Calculated properties

Crystal	System	Functional	Remark	Result
α-cristobalite SiO₂(101) slab with single (Q3) silanols at a coverage of 4.9 nm⁻²	C atom (in C7H11HfO2; bonded to 3 H and C) of the adsorbed product of the step O-Hf(MeCp)2(OMe)* + H2O → O-Hf(MeCp)(OH)(OMe)* + MeCpH (earlier: Hf(MeCp)2Me(OMe) binds at O-H and loses Me as CH4), 0.61 nm⁻² coverage	r²SCAN+rVV10	the product may have lower forms	interatomic distance between bonded C and H atoms 1.09 angstrom; bond length d(C-C) 1.49 angstrom; z coordinate relative to the highest non-hydrogen atom of the slab without adsorbate 1.9 angstrom
gas-phase reaction WO(OiPr)4 → W(O)H(OiPr)3 + Me2CO	-	PBE0-D3(BJ)	-	size of the imaginary frequency along the reaction coordinate at the transition state 289 1/cm; interatomic distance between carbon and hydrogen in the transition state, for the bond that breaks 1.930 angstrom; interatomic distance between tungsten and oxygen in the transition state, for the bond that breaks 2.244 angstrom; RTS(W-H) for bond formation 1.776 angstrom